{"formula": "Cu (111), bare", "case": "bis(cyclopentadienyl)cobalt adsorbed on a full inhibitor layer of aniline (bound by aniline → C6H6N* + ½ H2; 5.4 per nm²), less one molecule per cell,, 1.48 nm² cell", "xc": "r2SCAN+rVV10", "d(H_mol···C_inh), shortest [Å]": 2.64, "vertical position of the precursor's Co atom relative to the topmost non-hydrogen atom of the unperturbed layer, positive above [Å]": 3.0, "q_Bader of the adsorbed molecule [e]": 0.30}